DFT results

1. CuMoTi6 (I4/mmm, tetragonal): DFT (r2SCAN) nearest neighbours (Ti–Cu) 2.68 Å, nearest neighbours (Ti–Mo) 2.68 Å, nearest neighbours (Ti–Ti) 2.82 Å
2. P2S6U (P42/m, tetragonal): r2SCAN+rVV10 nearest neighbours (P–S) 2.01 Å, nearest neighbours (U–S) 2.75 Å
3. V2IrPd5 (Amm2): DFT (r2SCAN) nearest neighbours (V–Ir) 2.65 Å, nearest neighbours (Pd–Pd) 2.67 Å, nearest neighbours (V–Pd) 2.67 Å
4. Sr2HgUS5 (Cmc21): r2SCAN+rVV10 nearest neighbours (Hg–S) 2.42 Å, nearest neighbours (U–S) 2.64 Å, nearest neighbours (Sr–S) 3.00 Å
5. Sr3Ir4Ge4 (I-43m): DFT (r2SCAN) nearest neighbours (Ir–Ge) 2.40 Å, nearest neighbours (Sr–Ge) 3.16 Å
6. CsGdO8Se2 (P-3, trigonal): DFT (r2SCAN) nearest neighbours (Se–O) 1.62 Å, nearest neighbours (Gd–O) 2.28 Å, nearest neighbours (Cs–O) 3.29 Å
7. O6Rb2Sr2W (C2/m, monoclinic): DFT (r2SCAN) nearest neighbours (W–O) 1.95 Å, nearest neighbours (Sr–O) 2.47 Å, nearest neighbours (Rb–O) 2.81 Å
8. Sb3Tb4 (I-43d, cubic): r2SCAN+rVV10 nearest neighbours (Tb–Sb) 3.06 Å